Computed values

Task: estimate the r2SCAN meta-GGA result for the V_O–Al_Si complex in hafnon (hafnium orthosilicate) (charge +1, Cs symmetry, local vibrational mode: the 2nd highest of 2, mostly of atoms other than the defect's Al, in a phonon gap).
Answer: mode kinetic energy fraction on O at 1.70 Å from the defect's Al 0.43, mode kinetic energy fraction on O at 1.71 Å from the defect Al atom (higher value of 2 such neighbors) 0.24, fraction of the mode's kinetic energy on an O atom 1.71 Å from the defect's Al (smaller fraction of 2 such atoms) 0.11, fraction of the mode's kinetic energy localized on the defect's Al atom 0.07 and mode kinetic energy fraction on O at 2.01 Å from the defect's Al 0.03

Task: estimate the ωB97M-V//r²SCAN+rVV10 result for BCl3 on GaN(10-10) capped by one F per surface Ga and one H per surface N (coverage 1.01 per nm², reacted: split into BFCl2 (with F from the surface, unbound) and Cl (on Ga), 1 B-Cl bond opened) (remark: not checked against measurements; other products may be lower).
Answer: reactive adsorption energy relative to the gas-phase molecule (negative = exothermic) -1.53 eV

Task: estimate the r²SCAN+rVV10 result for the band of the Si-O stretch of OH bonded to Si (mixed with the motion of the slab's own bonds; 3 modes per cell) at the reacting site after the step Ga-O-H* + HfCl4 → Ga-O-HfCl3* + HCl (earlier: GaMe3 binds at O-H and loses Me as CH4, then H2O replaces the grafted group's Me with OH, releasing CH4 (twice)) on Q³ α-cristobalite SiO2(101) surface (4.9 SiOH nm⁻²) (1.6 nm² cell) (remark: the product may have lower forms).
Answer: average bond length for the stretching mode 1.623 Å, bond-projected interatomic force constant in Cartesian coordinates 27.5 eV/Å² and weight of the assigned motion in the band 67 %

Task: estimate the RPBE//r²SCAN+rVV10 result for the etch step F(g) → F (on the site's own Si), with the surface's Ge-Si (the named bond) parted (the first reaction of F• near the Si-Ge back bond of (*Ge)2(*SiF)SiF; Ge in place of two of the site's Si neighbours) on Si(100)-(2×1):F with one F on each dimer atom (1.18 nm² cell) (remark: r2SCAN+rVV10 missed its lab check on barriers; a barrierless path may exist; a lower path may exist; another bond may react more easily; its electronic state is in doubt; semilocal DFT tends to lower or remove radicals' barriers; the etchant has already bound at the start; the path was followed in a higher electronic state; the saddle covers only part of the step; the saddle may be that of another motion).
Answer: barrier height for the reverse reaction 1.22 eV